Computed values

GGA-PBE predicts that Sc2GaN3(010) (space group Immm, #71) (t_film = 9.0 Å) has an average nearest-neighbor distance of 2.171 Å, a slab thickness between the outermost nuclei of 6.807 Å and a shortest interatomic distance d_min of 2.151 Å. GGA-PBEsol gives MgCdS2(110) (space group P4/mmm, #123) (t_film = 15.9 Å) an average nearest-neighbor distance of 2.611 Å, a slab thickness between the outermost nuclei of 13.60 Å and a shortest interatomic distance d_min of 2.499 Å.